Simulation summary

Compound & Symmetry & Method & Remark & Mixing enthalpy with respect to I-4 Na$_2$ZnSiTe$_4$ and I-4 Ag$_2$ZnSiTe$_4$ [meV/atom] \\
\hline
tetragonal AgNaSiTe$_4$Zn & I-4 & HSE06 & doubtful: the cell and its end members may not have kept one structure & 1.999 \\